* CuInS2 (P3m1): r2SCAN meta-GGA calculated band gap Eg 0.55 eV [measured: CuInS2 (chalcopyrite, I-42d): band gap = 1.54 eV]
* trigonal Mg3H4O (0001) surface (P3m1), another cut: r2SCAN+rVV10 specific surface energy 0.12 J m-2
* Sr2Y6SbSe7 (Fm-3m), wavelength: 555, thickness: 200: PBEsol, for the best-conducting or the mean polarisation (remark: above a zero of ε1 at 1.82 eV that is too damped to count) ħω_p of the lowest plasmon (most conductive polarisation or polarisation average) 14.07 eV
* triclinic Ta2GaFeCdCu3O12 (P-1): r2SCAN+U bulk modulus K 217 GPa
* orthorhombic Be2AsN3 (Imm2): HSE06 hybrid DFT heat of formation -0.61 eV per atom
* trigonal Cd3Mg5Cu2I18 (10-12) surface (P321): r2SCAN+rVV10 specific surface energy 0.17 J m-2
* CuMgVO4(OH) (P212121), element: Mg: harmonic phonons (r2SCAN, with PBEsol+U's Born charges) lowest Γ-point optical phonon frequency (r2SCAN, negative if imaginary) 85 cm⁻¹, largest vibrational wavenumber at the Brillouin-zone centre (r2SCAN, LO shift omitted) 3357 cm⁻¹, lowest cell-doubling phonon frequency (r2SCAN, negative if imaginary) 53 cm⁻¹, frequency of the most unstable phonon mode from r2SCAN (negative, or 0 if all modes are stable) 0 cm⁻¹, highest lattice vibrational frequency from the r2SCAN meta-GGA 3395 cm⁻¹, average phonon frequency ⟨ω⟩ calculated with r2SCAN 533 cm⁻¹
* cubic PaCu3Se4 (P-43m): HSE06 hybrid DFT calculated smallest direct gap 1.40 eV, calculated fundamental gap including spin–orbit effects 1.34 eV, crystal density 5.73 g/cm3, decomposition energy (negative if stable) 185 meV/atom
* cubic Sc2Ge2O7 (scandium pyrogermanate) (Fd-3m): the Bethe-Salpeter equation (on r2SCAN's bands) Eb^BSE (lowest singlet exciton) 0.898 eV, exciton singlet–triplet splitting 21.8 meV, oscillator strength of the first bright exciton along its strongest polarization direction 0.5 per nm³, total oscillator strength of the lowest bright exciton 0.49 per nm³, offset above S1 of the lowest singlet exciton that is not optically dark 161 meV, energy separation from S1 to the first bright excitonic state 161 meV
* CuTe (P4/nmm): r2SCAN+rVV10 bulk modulus K 34 GPa
* monoclinic Be13Cu2Te14 (101) surface (Pm): r2SCAN meta-GGA (remark: may be polar) specific surface energy 0.44 J m-2
* tetragonal SnHf2O6 (P42/mnm): HSE06 hybrid DFT net spin moment 0.00 μ_B/atom
* tetragonal Be6SiO8 (P-42m): r2SCAN meta-GGA shear elastic modulus 137 GPa, Young's modulus of elasticity 333 GPa
* cubic Pd3YS4 (Pm-3n), spin-orbit: if heavy: r2SCAN with the coupling to phonons γ (r2SCAN, with SOC correction if any) 17.41 mJ/(mol K²)
* ZrRhAs (F-43m), carriers: holes: PBEsol, with HSE06's band energies μh (best axis, full matrix elements) 240 cm²/Vs, product of the hole mobility and the 3/2 power of the relative DOS effective mass 180 cm²/Vs, hole momentum relaxation time 69 fs, p-type Seebeck coefficient magnitude predicted by that model for 10¹⁸ carriers/cm³ 430 uV/K, ρ_acoustic/ρ_total for holes, to the nearest 5% 10 %, hole DOS effective mass from the HSE06 band structure 0.81 m₀
* monoclinic In2Ag2Te3S (110) surface (C2): r2SCAN+rVV10 specific surface energy 0.40 J m-2